Computed values

Compound	System	Method	Remark	Result
freestanding Hf0.5Zr0.5O2 membrane with (010) faces and 6 cation layers, derived from the monoclinic P21/c polymorph	layer-by-layer Hf/Zr alternation, 2 O-to-NH substitution(s) per surface in a 27 Å² cell	r²SCAN+rVV10	not checked against measurements	spacing between cation layers 1 and 2 (counted from the surface, mean of both faces) 2.276 Å; spacing between cation layers 2 and 3 (counted from the surface, mean of both faces) 2.643 Å; spacing between cation layers 3 and 4 (counted from the surface, mean of both faces) 2.588 Å
freestanding HfO2 membrane with (100) faces and 6 cation layers, derived from the monoclinic P21/c polymorph	27 Å² surface cell, 3 H2O added to each of the top and bottom faces	r²SCAN+rVV10	not checked against measurements; some molecules are loosely bound and turn easily; sensitive to the arrangement of H	spacing between cation layers 1 and 2 (counted from the face with the higher vacuum level) 2.241 Å; spacing between cation layers 2 and 3 (counted from the face with the higher vacuum level) 2.779 Å; spacing between cation layers 3 and 4 (counted from the face with the higher vacuum level) 2.239 Å; spacing between cation layers 4 and 5 (counted from the face with the higher vacuum level) 2.778 Å; spacing between cation layers 5 and 6 (counted from the face with the higher vacuum level) 2.236 Å
free-standing ZrO2 slab (parent phase: polar orthorhombic Pca21, orientation: (001), cation layers: 6)	polar c axis, 1 HCl adsorbed on each surface per 27 Å² cell, surfaces labeled by the as-cut polarization	r²SCAN+rVV10	not checked against measurements; the film left that phase as it relaxed, and what it became depends on the search	spacing between cation layers 1 and 2 (counted from the polarization's positive face) 2.658 Å; spacing between cation layers 2 and 3 (counted from the polarization's positive face) 2.649 Å; spacing between cation layers 3 and 4 (counted from the polarization's positive face) 2.614 Å; spacing between cation layers 4 and 5 (counted from the polarization's positive face) 2.647 Å; spacing between cation layers 5 and 6 (counted from the polarization's positive face) 2.660 Å